Calculated properties

compound  space group  system  functional  remark  result  expt.
La2O2ClI  #99  -  LDA  doubtful: it relaxed to a cell whose proportions differ from the given one's by over 8%  average volume per atom 21.5 Å^3/atom  -
BaSrZnGe  Amm2  on the lattice of BaSrSnGe  PBEsol  doubtful  ρ(300 K) 283.9 μΩ-cm  -
Rb2NbSeBr3Cl2  #42  -  HSE06  -  calculated electronic band gap 2.26 eV  -
Ir3PtRh4  #166  -  MACE-MPA-0 (machine-learned potential)  -  average volume per atom 14.4 Å^3/atom  -
InAl3AsSb3  R3m  -  r2SCAN  without LO-TO splitting  highest phonon wavenumber at q = 0 (without LO–TO splitting) 336 cm⁻¹  -
Sc2InAl3N6  #164  -  SCAN  doubtful: it includes the strain energy of another functional's geometry  formation energy from the elements -1.34 eV atom⁻¹  -
Zn4GaSn  #47  -  PET-OMat-S (machine-learned potential)  -  average volume per atom 18.2 Å^3/atom  -
zinc-blende SrO  -  -  r²SCAN+D4  -  average electronic part of the relative permittivity 3.154; orientationally averaged refractive index in the long-wavelength limit 1.776; ne − no 0.000  SrO (Fm-3m): refractive index 1.87 (average index); SrO (rocksalt, Fm-3m): electronic permittivity 3.46
PdPt2Bi2  #166  -2% biaxial strain in the (0001) plane  HSE06  -  lowest ω_opt(Γ) (< 0 if imaginary) 80.74 cm⁻¹  -
YAuZnAl2  #107  on the lattice of YCuZnAl2  r2SCAN  -  calculated electronic band gap 0.00 eV  -
t-HfO2  -  at 2.5 GPa  M06-SX  -  calculated electronic band gap 6.81 eV  HfO2 (phase not stated) at ambient pressure: band gap 5.8 eV (approximate value)
RuPt2NiAl4  #65  -  PBEsol  -  DOS within ~0.2 eV of EF 0.344 states/eV per atom; modulus of rigidity (Hill average) 74.37 GPa; Hill-averaged Young's modulus 198.5 GPa; polycrystalline Poisson's ratio ν (Hill average) 0.335; polycrystalline longitudinal sound velocity 5.405 km s⁻¹; polycrystalline shear wave velocity 2.694 km s⁻¹  -